Relaxed structures from a DFT study of Ge at the coincidence interface of Ru(0001) with Si-terminated 3C-SiC(111)

They can include metastable forms and reference structures, such as a clean host or a free molecule. Learned potentials proposed many of the starting structures, and made any amorphous part.

A periodic cell (C36GeRu83Si36), relaxed in r2SCAN with the first 30 atoms held:
156
Lattice="8.1126 4.6838 0 -8.1126 4.6838 0 0 0 25.0647" pbc="T T T"
Si 0.049 0.054 21.236
Si -2.673 1.611 21.236
Si 2.736 1.611 21.236
Si -5.365 3.158 21.236
Si 0.044 3.159 21.236
Si 5.453 3.158 21.236
Si -2.655 4.737 21.236
Si 2.754 4.737 21.236
Si 0.032 6.295 21.236
C 0.943 1.608 21.711
C -1.761 6.291 21.711
C 3.647 6.291 21.711
C -1.761 3.169 21.886
C 3.648 3.169 21.886
C -4.466 4.73 21.921
C 0.943 4.73 21.921
C 6.351 4.73 21.921
C 0.943 7.853 21.886
Ru -1.768 1.61 23.75
Ru 0.943 1.608 23.803
Ru -5.817 3.943 23.75
Ru -0.408 3.943 23.75
Ru 5 3.943 23.75
Ru -3.108 3.953 23.75
Ru 2.301 3.953 23.75
Ru -4.472 6.295 23.75
Ru -1.761 6.291 23.803
Ru 0.937 6.294 23.75
Ru 3.647 6.291 23.803
Ru -0.404 8.637 23.75
Ru -3.107 2.398 0.767
Ru -0.421 2.395 0.762
Ru 2.301 2.399 0.766
Ru -7.169 4.721 0.765
Ru -4.467 4.733 0.772
Ru -1.76 4.72 0.764
Ru 0.939 4.732 0.769
Ru 3.648 4.721 0.767
Ru 6.35 4.732 0.772
Ru -3.125 7.078 0.767
Ru -0.402 7.082 0.767
Ru 2.284 7.079 0.767
Ru -1.765 1.613 2.887
Ru 0.941 1.613 2.909
Ru -5.821 3.955 2.891
Ru -3.117 3.956 2.89
Ru -0.412 3.953 2.909
Ru 2.291 3.956 2.888
Ru 4.997 3.954 2.893
Ru -4.472 6.297 2.89
Ru -1.763 6.297 2.903
Ru 0.939 6.295 2.89
Ru 3.645 6.298 2.905
Ru -0.412 8.64 2.892
Ru -3.119 2.398 5.042
Ru -0.419 2.396 5.03
Ru 2.292 2.397 5.041
Ru -7.175 4.734 5.03
Ru -1.771 4.734 5.029
Ru 0.937 4.74 5.048
Ru 3.644 4.735 5.031
Ru -3.122 7.084 5.031
Ru -0.412 7.081 5.04
Ru 2.287 7.086 5.032
Ru -4.475 4.739 5.053
Ru 6.345 4.735 5.051
Ru -1.768 1.625 7.161
Ru 0.939 1.623 7.171
Ru 2.297 3.946 7.163
Ru -5.832 3.965 7.183
Ru -3.127 3.954 7.167
Ru -0.422 3.959 7.182
Ru 4.987 3.961 7.18
Ru -4.475 6.314 7.189
Ru -1.766 6.314 7.165
Ru 0.942 6.317 7.168
Ru 3.64 6.31 7.19
Ru -0.412 8.633 7.186
Ru 0.953 4.747 9.241
Ru -3.121 2.402 9.302
Ru -0.4 2.38 9.27
Ru 2.248 2.395 9.32
Ru -4.478 4.749 9.281
Ru 6.351 4.746 9.263
Ru -7.187 4.774 9.288
Ru -1.792 4.765 9.251
Ru 3.638 4.757 9.283
Ru -3.104 7.085 9.301
Ru -0.423 7.068 9.318
Ru 2.29 7.089 9.308
Ru 5.017 3.935 11.339
Ge -0.411 3.976 11.292
Ru -4.525 6.309 11.35
Ru -1.827 1.571 11.352
Ru -5.803 3.94 11.361
Ru -3.116 4.014 11.364
Ru 2.364 4.022 11.352
Ru 0.898 6.292 11.375
Ru -0.401 8.7 11.354
Ru 3.64 6.339 11.469
Ru -1.79 6.35 11.496
Ru 0.89 1.756 11.795
Si -2.608 1.582 13.652
Si -5.387 3.213 13.659
Si 5.424 3.22 13.657
Si -2.705 4.685 13.669
Si 2.733 4.675 13.653
Si -5.278 6.277 13.672
Si 0.109 6.297 13.675
Si 0.008 9.332 13.667
Si 0.053 3.152 13.778
C 0.968 1.561 14.234
C -1.755 6.285 14.208
C 3.653 6.284 14.219
C -1.744 3.16 14.338
C 3.654 3.164 14.372
C -4.459 4.717 14.387
C 0.942 4.706 14.352
C 6.354 4.721 14.378
C 0.955 7.841 14.38
Si 0.956 1.587 16.194
Si -1.756 3.162 16.221
Si 3.655 3.162 16.23
Si -4.458 4.722 16.24
Si 0.946 4.72 16.227
Si 6.354 4.721 16.233
Si -1.757 6.287 16.169
Si 3.653 6.283 16.169
Si 0.949 7.843 16.236
C -0.839 1.601 16.824
C -3.561 3.147 16.825
C 1.843 3.146 16.826
C -6.267 4.729 16.839
C -0.864 4.734 16.822
C 4.545 4.735 16.831
C -3.544 6.286 16.831
C 1.862 6.28 16.825
C -0.861 7.833 16.83
Si -0.847 1.604 18.72
Si -3.562 3.154 18.719
Si 1.843 3.155 18.721
Si -6.269 4.732 18.728
Si -0.863 4.734 18.718
Si 4.546 4.734 18.721
Si -3.55 6.288 18.721
Si 1.857 6.284 18.719
Si -0.862 7.839 18.721
C 0.033 0.028 19.335
C -2.64 1.601 19.335
C 2.768 1.601 19.336
C -5.37 3.179 19.333
C 0.037 3.183 19.333
C 5.445 3.183 19.336
C -2.671 4.711 19.334
C 2.737 4.71 19.335
C 0.063 6.285 19.334

A periodic cell (C36GeRu83Si36), relaxed in r2SCAN with the first 30 atoms held:
156
Lattice="8.1126 4.6838 0 -8.1126 4.6838 0 0 0 25.0647" pbc="T T T"
Si 0.049 0.054 21.236
Si -2.673 1.611 21.236
Si 2.736 1.611 21.236
Si -5.365 3.158 21.236
Si 0.044 3.159 21.236
Si 5.453 3.158 21.236
Si -2.655 4.737 21.236
Si 2.754 4.737 21.236
Si 0.032 6.295 21.236
C 0.943 1.608 21.711
C -1.761 6.291 21.711
C 3.647 6.291 21.711
C -1.761 3.169 21.886
C 3.648 3.169 21.886
C -4.466 4.73 21.921
C 0.943 4.73 21.921
C 6.351 4.73 21.921
C 0.943 7.853 21.886
Ru -1.768 1.61 23.75
Ru 0.943 1.608 23.803
Ru -5.817 3.943 23.75
Ru -0.408 3.943 23.75
Ru 5 3.943 23.75
Ru -3.108 3.953 23.75
Ru 2.301 3.953 23.75
Ru -4.472 6.295 23.75
Ru -1.761 6.291 23.803
Ru 0.937 6.294 23.75
Ru 3.647 6.291 23.803
Ru -0.404 8.637 23.75
Ru -3.104 2.396 0.763
Ru -0.418 2.392 0.76
Ru 2.303 2.396 0.76
Ru -7.167 4.721 0.76
Ru -4.466 4.732 0.768
Ru -1.758 4.72 0.763
Ru 0.943 4.731 0.769
Ru 3.65 4.72 0.763
Ru 6.352 4.732 0.768
Ru -3.123 7.076 0.763
Ru -0.4 7.08 0.762
Ru 2.285 7.077 0.763
Ru -1.761 1.607 2.88
Ru 0.944 1.609 2.915
Ru 5.002 3.95 2.883
Ru -5.815 3.951 2.881
Ru -3.114 3.954 2.881
Ru -0.408 3.95 2.884
Ru 2.294 3.953 2.88
Ru -4.466 6.291 2.884
Ru -1.76 6.292 2.897
Ru 0.942 6.291 2.882
Ru 3.647 6.293 2.897
Ru -0.41 8.637 2.882
Ru -3.115 2.393 5.021
Ru -0.417 2.396 5.018
Ru 2.303 2.393 5.018
Ru -7.171 4.722 5.019
Ru -4.464 4.732 5.04
Ru -1.765 4.733 5.022
Ru 0.942 4.734 5.04
Ru 3.65 4.731 5.021
Ru 6.35 4.73 5.039
Ru -3.11 7.076 5.021
Ru -0.41 7.07 5.021
Ru 2.293 7.072 5.021
Ru -1.772 1.602 7.146
Ru 0.943 1.61 7.143
Ru -5.802 3.948 7.146
Ru 2.293 3.965 7.145
Ru -3.114 3.952 7.178
Ru -0.415 3.97 7.152
Ru 5.002 3.954 7.179
Ru -4.446 6.293 7.151
Ru -1.761 6.294 7.184
Ru 0.944 6.294 7.178
Ru 3.647 6.293 7.17
Ru -0.421 8.62 7.152
Ru -0.419 2.4 9.191
Ru 2.307 2.396 9.19
Ru -7.172 4.72 9.19
Ru -3.123 2.393 9.278
Ru -4.472 4.749 9.287
Ru -1.759 4.737 9.304
Ru 0.935 4.72 9.287
Ru 3.654 4.739 9.279
Ru 6.369 4.734 9.288
Ru -3.11 7.071 9.305
Ru -0.414 7.075 9.303
Ru 2.298 7.067 9.278
Ru -1.843 1.628 11.347
Ge 0.942 1.608 11.296
Ru -5.79 3.873 11.347
Ru 2.35 4.013 11.347
Ru -0.351 3.825 11.386
Ru 5.036 3.914 11.36
Ru -3.098 4.003 11.36
Ru -4.604 6.308 11.386
Ru 0.891 6.283 11.36
Ru 3.646 6.293 11.416
Ru -0.329 8.747 11.386
Ru -1.761 6.293 11.488
Si -2.61 1.602 13.677
Si -5.391 3.214 13.677
Si 0.017 3.211 13.721
Si 5.426 3.219 13.676
Si -8.097 4.685 13.721
Si -2.697 4.681 13.676
Si 2.716 4.684 13.677
Si -5.317 6.288 13.721
Si 0.099 6.283 13.676
C -1.761 6.289 14.214
C 3.647 6.29 14.227
C 0.943 1.606 14.285
C -1.768 3.167 14.382
C 3.651 3.172 14.382
C -4.466 4.724 14.39
C 0.947 4.729 14.39
C 6.348 4.73 14.389
C 0.946 7.845 14.382
Si 0.943 1.606 16.198
Si -1.765 3.166 16.244
Si 3.648 3.171 16.244
Si -4.467 4.725 16.247
Si 0.947 4.729 16.247
Si 6.349 4.732 16.247
Si -1.761 6.29 16.178
Si 3.647 6.29 16.182
Si 0.945 7.849 16.244
C -0.85 1.608 16.849
C -3.571 3.154 16.843
C 1.841 3.158 16.849
C -6.275 4.736 16.849
C -0.868 4.741 16.836
C 4.54 4.742 16.843
C -3.55 6.29 16.836
C 1.86 6.29 16.843
C -0.867 7.839 16.836
Si -0.853 1.608 18.729
Si -3.569 3.158 18.728
Si 1.842 3.161 18.729
Si -6.273 4.735 18.73
Si -0.866 4.738 18.725
Si 4.543 4.739 18.729
Si -3.553 6.291 18.725
Si 1.855 6.291 18.728
Si -0.865 7.843 18.725
C 0.029 0.03 19.341
C -2.645 1.605 19.344
C 2.765 1.604 19.341
C -5.374 3.185 19.344
C 0.034 3.187 19.341
C 5.442 3.186 19.34
C -2.674 4.714 19.34
C 2.735 4.715 19.344
C 0.06 6.289 19.34

A periodic cell (C36GeRu83Si36), relaxed in r2SCAN with the first 30 atoms held:
156
Lattice="8.1126 4.6838 0 -8.1126 4.6838 0 0 0 25.0647" pbc="T T T"
Si 0.049 0.054 21.236
Si -2.673 1.611 21.236
Si 2.736 1.611 21.236
Si -5.365 3.158 21.236
Si 0.044 3.159 21.236
Si 5.453 3.158 21.236
Si -2.655 4.737 21.236
Si 2.754 4.737 21.236
Si 0.032 6.295 21.236
C 0.943 1.608 21.711
C -1.761 6.291 21.711
C 3.647 6.291 21.711
C -1.761 3.169 21.886
C 3.648 3.169 21.886
C -4.466 4.73 21.921
C 0.943 4.73 21.921
C 6.351 4.73 21.921
C 0.943 7.853 21.886
Ru -1.768 1.61 23.75
Ru 0.943 1.608 23.803
Ru -5.817 3.943 23.75
Ru -0.408 3.943 23.75
Ru 5 3.943 23.75
Ru -3.108 3.953 23.75
Ru 2.301 3.953 23.75
Ru -4.472 6.295 23.75
Ru -1.761 6.291 23.803
Ru 0.937 6.294 23.75
Ru 3.647 6.291 23.803
Ru -0.404 8.637 23.75
Ru -3.102 2.398 0.765
Ru -0.419 2.394 0.773
Ru 2.306 2.398 0.764
Ru -7.165 4.721 0.766
Ru -4.462 4.732 0.773
Ru -1.758 4.72 0.767
Ru 0.945 4.731 0.77
Ru 3.651 4.72 0.769
Ru 6.355 4.733 0.77
Ru -3.121 7.078 0.77
Ru -0.398 7.083 0.768
Ru 2.287 7.077 0.77
Ru -1.76 1.611 2.899
Ru 0.947 1.611 2.911
Ru -5.812 3.953 2.894
Ru -3.109 3.954 2.903
Ru -0.406 3.954 2.899
Ru 2.296 3.954 2.9
Ru 5.003 3.952 2.893
Ru -4.462 6.295 2.892
Ru -1.759 6.296 2.907
Ru 0.945 6.295 2.892
Ru 3.65 6.296 2.907
Ru -0.407 8.641 2.903
Ru -3.113 2.396 5.035
Ru 2.312 2.397 5.031
Ru -7.163 4.724 5.032
Ru -1.764 4.739 5.034
Ru 0.953 4.742 5.043
Ru 3.65 4.732 5.039
Ru 6.355 4.731 5.047
Ru -3.11 7.081 5.035
Ru -0.4 7.081 5.04
Ru 2.299 7.081 5.036
Ru -0.405 2.396 5.056
Ru -4.461 4.737 5.063
Ru 0.954 1.615 7.135
Ru -0.411 3.961 7.148
Ru -1.753 1.622 7.151
Ru -3.111 3.947 7.181
Ru 2.307 3.947 7.184
Ru -5.821 3.959 7.188
Ru 5.002 3.964 7.189
Ru -4.452 6.308 7.185
Ru -1.752 6.307 7.181
Ru 0.956 6.304 7.186
Ru 3.653 6.297 7.187
Ru -0.4 8.635 7.19
Ru -3.122 2.395 9.316
Ge -0.349 2.382 9.299
Ru 2.299 2.381 9.317
Ru -4.459 4.739 9.286
Ru 0.97 4.73 9.291
Ru 3.654 4.745 9.306
Ru 6.371 4.734 9.315
Ru -7.173 4.751 9.326
Ru -1.787 4.755 9.298
Ru -3.086 7.083 9.306
Ru -0.403 7.06 9.308
Ru 2.317 7.076 9.305
Ru -0.388 3.876 11.34
Ru -1.743 1.636 11.403
Ru -5.778 3.916 11.357
Ru 5.042 3.916 11.364
Ru -3.102 3.997 11.362
Ru 2.332 3.988 11.365
Ru -4.456 6.288 11.354
Ru 0.93 6.27 11.361
Ru -0.385 8.644 11.368
Ru -1.739 6.269 11.479
Ru 3.662 6.285 11.487
Ru 1.032 1.547 11.727
Si -2.62 1.588 13.668
Si -5.395 3.21 13.665
Si 0.003 3.226 13.662
Si 5.419 3.209 13.667
Si -2.7 4.676 13.665
Si 2.703 4.674 13.667
Si -5.311 6.285 13.673
Si 0.097 6.282 13.664
Si -0.001 9.352 13.676
C 0.93 1.607 14.205
C -1.764 6.284 14.212
C 3.64 6.282 14.212
C -1.772 3.159 14.361
C 3.642 3.162 14.366
C -4.473 4.724 14.371
C 0.935 4.725 14.376
C 6.341 4.722 14.376
C 0.941 7.846 14.366
Si 0.938 1.604 16.169
Si -1.767 3.162 16.226
Si 3.644 3.163 16.229
Si -4.47 4.726 16.231
Si 0.937 4.725 16.232
Si 6.346 4.724 16.234
Si -1.764 6.286 16.17
Si 3.643 6.285 16.172
Si 0.94 7.847 16.228
C -0.849 1.604 16.826
C -3.575 3.151 16.827
C 1.834 3.151 16.826
C -6.281 4.739 16.825
C -0.873 4.735 16.828
C 4.536 4.736 16.829
C -3.553 6.287 16.828
C 1.854 6.287 16.828
C -0.869 7.835 16.828
Si -0.851 1.606 18.719
Si -3.571 3.157 18.719
Si 1.837 3.156 18.719
Si -6.277 4.737 18.719
Si -0.869 4.735 18.719
Si 4.54 4.735 18.72
Si -3.556 6.289 18.719
Si 1.852 6.289 18.719
Si -0.867 7.841 18.719
C 0.028 0.029 19.335
C -2.646 1.603 19.334
C 2.763 1.603 19.335
C -5.377 3.185 19.334
C 0.032 3.184 19.335
C 5.441 3.184 19.335
C -2.676 4.712 19.335
C 2.732 4.712 19.335
C 0.058 6.287 19.335

A periodic cell (C36GeRu83Si36), relaxed in r2SCAN with the first 30 atoms held:
156
Lattice="8.1126 4.6838 0 -8.1126 4.6838 0 0 0 25.0647" pbc="T T T"
Si 0.049 0.054 21.236
Si -2.673 1.611 21.236
Si 2.736 1.611 21.236
Si -5.365 3.158 21.236
Si 0.044 3.159 21.236
Si 5.453 3.158 21.236
Si -2.655 4.737 21.236
Si 2.754 4.737 21.236
Si 0.032 6.295 21.236
C 0.943 1.608 21.711
C -1.761 6.291 21.711
C 3.647 6.291 21.711
C -1.761 3.169 21.886
C 3.648 3.169 21.886
C -4.466 4.73 21.921
C 0.943 4.73 21.921
C 6.351 4.73 21.921
C 0.943 7.853 21.886
Ru -1.768 1.61 23.75
Ru 0.943 1.608 23.803
Ru -5.817 3.943 23.75
Ru -0.408 3.943 23.75
Ru 5 3.943 23.75
Ru -3.108 3.953 23.75
Ru 2.301 3.953 23.75
Ru -4.472 6.295 23.75
Ru -1.761 6.291 23.803
Ru 0.937 6.294 23.75
Ru 3.647 6.291 23.803
Ru -0.404 8.637 23.75
Ru -3.106 2.396 0.765
Ru -0.418 2.393 0.769
Ru 2.304 2.395 0.765
Ru -7.166 4.721 0.765
Ru -4.465 4.732 0.779
Ru -1.759 4.721 0.765
Ru 0.944 4.731 0.775
Ru 3.649 4.72 0.77
Ru 6.352 4.732 0.775
Ru -3.123 7.075 0.765
Ru -0.401 7.079 0.768
Ru 2.287 7.077 0.765
Ru -1.761 1.608 2.892
Ru 0.945 1.608 2.917
Ru -5.818 3.95 2.9
Ru -3.112 3.952 2.898
Ru -0.408 3.951 2.895
Ru 2.294 3.952 2.894
Ru 5.001 3.95 2.893
Ru -4.465 6.293 2.899
Ru -1.763 6.292 2.917
Ru 0.943 6.291 2.894
Ru 3.647 6.295 2.918
Ru -0.41 8.636 2.891
Ru -3.108 2.382 5.032
Ru -0.409 2.393 5.044
Ru 2.292 2.397 5.032
Ru -7.18 4.731 5.032
Ru -1.753 4.731 5.033
Ru 3.645 4.73 5.044
Ru -3.109 7.083 5.032
Ru -0.406 7.073 5.043
Ru 2.29 7.067 5.033
Ru -4.465 4.732 5.068
Ru 0.943 4.732 5.056
Ru 6.351 4.732 5.051
Ru -3.107 3.94 7.14
Ru -5.83 3.953 7.141
Ru -4.457 6.306 7.14
Ru -1.75 1.612 7.18
Ru 0.939 1.615 7.191
Ru 2.296 3.944 7.19
Ru -0.414 3.954 7.191
Ru 4.994 3.961 7.181
Ru -1.755 6.295 7.191
Ru 0.949 6.298 7.19
Ru 3.645 6.288 7.191
Ru -0.413 8.625 7.18
Ge -4.464 4.733 9.213
Ru -3.118 2.359 9.313
Ru -0.402 2.395 9.316
Ru 2.279 2.377 9.321
Ru 0.944 4.734 9.293
Ru 3.64 4.736 9.315
Ru 6.353 4.734 9.29
Ru -7.196 4.752 9.313
Ru -1.764 4.753 9.322
Ru -3.083 7.088 9.313
Ru -0.409 7.067 9.317
Ru 2.314 7.067 9.322
Ru -1.804 1.595 11.361
Ru -5.748 3.945 11.362
Ru -0.381 3.94 11.364
Ru 5.037 3.926 11.361
Ru -3.141 4.013 11.362
Ru 2.292 3.981 11.363
Ru -4.508 6.241 11.361
Ru 0.918 6.276 11.364
Ru -0.404 8.68 11.361
Ru 0.931 1.624 11.531
Ru -1.742 6.299 11.53
Ru 3.643 6.276 11.53
Si -2.607 1.602 13.669
Si -5.406 3.219 13.66
Si 0.019 3.22 13.669
Si 5.424 3.22 13.669
Si -8.104 4.683 13.669
Si -2.688 4.671 13.66
Si 2.711 4.686 13.668
Si -5.305 6.299 13.66
Si 0.095 6.284 13.669
C 0.946 1.607 14.207
C -1.765 6.288 14.207
C 3.644 6.295 14.207
C -1.758 3.166 14.363
C 3.646 3.174 14.363
C -4.466 4.73 14.368
C 0.942 4.73 14.378
C 6.35 4.73 14.377
C 0.938 7.85 14.363
Si 0.944 1.607 16.17
Si -1.76 3.168 16.226
Si 3.646 3.171 16.226
Si -4.466 4.73 16.227
Si 0.942 4.73 16.234
Si 6.351 4.73 16.234
Si -1.763 6.291 16.17
Si 3.647 6.292 16.17
Si 0.941 7.851 16.226
C -0.845 1.608 16.828
C -3.57 3.156 16.826
C 1.838 3.155 16.828
C -6.277 4.741 16.826
C -0.869 4.742 16.828
C 4.54 4.743 16.828
C -3.551 6.293 16.826
C 1.858 6.293 16.828
C -0.867 7.839 16.828
Si -0.849 1.608 18.719
Si -3.569 3.16 18.718
Si 1.84 3.159 18.719
Si -6.274 4.738 18.718
Si -0.866 4.739 18.72
Si 4.542 4.739 18.719
Si -3.554 6.292 18.718
Si 1.855 6.292 18.719
Si -0.865 7.843 18.719
C 0.03 0.031 19.335
C -2.644 1.606 19.335
C 2.765 1.605 19.335
C -5.374 3.187 19.335
C 0.034 3.187 19.335
C 5.442 3.186 19.335
C -2.675 4.715 19.335
C 2.734 4.715 19.335
C 0.061 6.289 19.335

A slab (C36GeRu84Si36, net moment 5.3 μB), relaxed in r2SCAN with the first 30 atoms held:
157
Lattice="8.1126 4.6838 0 -8.1126 4.6838 0 0 0 35.72" pbc="T T F"
Si 0.049 0.054 14.022
Si -2.673 1.611 14.022
Si 2.736 1.611 14.022
Si -5.365 3.158 14.022
Si 0.044 3.159 14.022
Si 5.453 3.158 14.022
Si -2.655 4.737 14.022
Si 2.754 4.737 14.022
Si 0.032 6.295 14.022
C 0.943 1.608 14.496
C -1.761 6.291 14.496
C 3.647 6.291 14.496
C -1.761 3.169 14.671
C 3.648 3.169 14.671
C -4.466 4.73 14.707
C 0.943 4.73 14.707
C 6.351 4.73 14.707
C 0.943 7.853 14.671
Ru -1.768 1.61 16.535
Ru -5.817 3.943 16.535
Ru -0.408 3.943 16.535
Ru 5 3.943 16.535
Ru -3.108 3.953 16.535
Ru 2.301 3.953 16.535
Ru -4.472 6.295 16.535
Ru 0.937 6.294 16.535
Ru -0.404 8.637 16.535
Ru 0.943 1.608 16.589
Ru -1.761 6.291 16.589
Ru 3.647 6.291 16.589
Ge 3.647 3.169 4.74
Si 0.043 0.042 6.471
Si -2.658 1.613 6.472
Si 2.774 1.656 6.521
Si -5.371 3.17 6.471
Si 0.035 3.17 6.472
Si 5.394 3.17 6.521
Si -2.66 4.724 6.472
Si 2.773 4.682 6.521
Si 0.045 6.295 6.471
C 0.953 1.613 7.056
C -1.761 3.169 7.086
C -4.466 4.741 7.062
C 0.953 4.725 7.062
C 6.342 4.724 7.062
C -1.77 6.298 7.056
C 3.647 6.28 7.056
C 0.943 7.853 7.083
C 3.647 3.169 7.266
Si 0.946 1.609 8.979
Si -1.761 3.169 8.986
Si -4.466 4.733 8.986
Si 0.946 4.729 8.986
Si 6.349 4.728 8.986
Si -1.763 6.293 8.979
Si 3.647 6.289 8.979
Si 0.943 7.853 8.987
Si 3.647 3.169 9.1
C -0.855 1.606 9.589
C -3.567 3.165 9.589
C 1.83 3.165 9.624
C -6.27 4.734 9.594
C -0.861 4.735 9.589
C 4.553 4.745 9.624
C -3.553 6.281 9.624
C 1.849 6.291 9.594
C -0.862 7.849 9.594
Si -0.856 1.607 11.499
Si -3.566 3.166 11.499
Si 1.834 3.166 11.518
Si -6.27 4.733 11.501
Si -0.861 4.734 11.499
Si 4.551 4.741 11.518
Si -3.555 6.284 11.518
Si 1.848 6.291 11.5
Si -0.862 7.85 11.5
C 0.032 0.034 12.107
C -2.644 1.61 12.113
C 2.761 1.605 12.113
C -5.372 3.183 12.107
C 0.03 3.184 12.113
C 5.445 3.183 12.113
C -2.669 4.713 12.113
C 2.736 4.719 12.113
C 0.057 6.29 12.107
Ru -3.106 2.394 18.617
Ru -0.422 2.391 18.617
Ru 2.302 2.394 18.617
Ru -7.17 4.717 18.618
Ru -4.468 4.729 18.619
Ru -1.761 4.717 18.618
Ru 0.941 4.729 18.619
Ru 3.647 4.717 18.618
Ru 6.349 4.729 18.619
Ru -3.127 7.075 18.617
Ru -0.402 7.078 18.617
Ru 2.282 7.075 18.617
Ru -1.766 1.604 20.745
Ru -5.824 3.945 20.746
Ru -3.119 3.945 20.745
Ru -0.416 3.945 20.746
Ru 2.289 3.945 20.745
Ru 4.992 3.945 20.746
Ru -4.47 6.288 20.745
Ru 0.938 6.287 20.745
Ru -0.415 8.629 20.745
Ru 0.937 1.603 20.758
Ru -1.768 6.287 20.758
Ru 3.641 6.287 20.758
Ru -3.12 2.383 22.889
Ru -0.422 2.383 22.89
Ru 2.288 2.383 22.889
Ru -7.18 4.72 22.89
Ru -4.475 4.723 22.895
Ru -1.772 4.72 22.89
Ru 0.933 4.723 22.895
Ru 3.637 4.72 22.89
Ru 6.341 4.723 22.895
Ru -3.126 7.067 22.89
Ru -0.416 7.067 22.889
Ru 2.282 7.067 22.889
Ru -1.773 1.6 25.026
Ru 0.931 1.599 25.025
Ru -5.83 3.941 25.027
Ru -3.124 3.941 25.026
Ru -0.421 3.941 25.027
Ru 2.284 3.941 25.026
Ru 4.987 3.941 25.027
Ru -4.477 6.284 25.027
Ru -1.773 6.283 25.025
Ru 0.931 6.284 25.026
Ru 3.635 6.283 25.025
Ru -0.42 8.625 25.026
Ru -3.126 2.379 27.162
Ru -0.421 2.38 27.163
Ru 2.283 2.379 27.162
Ru -7.182 4.722 27.163
Ru -4.477 4.722 27.165
Ru -1.773 4.722 27.163
Ru 0.931 4.722 27.165
Ru 3.635 4.722 27.163
Ru 6.34 4.722 27.165
Ru -3.125 7.064 27.163
Ru -0.421 7.063 27.162
Ru 2.283 7.064 27.163
Ru -1.774 1.599 29.208
Ru 0.93 1.598 29.211
Ru -5.831 3.94 29.208
Ru -3.125 3.939 29.208
Ru -0.423 3.941 29.208
Ru 2.283 3.939 29.208
Ru 4.986 3.94 29.208
Ru -4.478 6.283 29.208
Ru -1.774 6.282 29.21
Ru 0.931 6.283 29.208
Ru 3.634 6.282 29.21
Ru -0.421 8.623 29.208
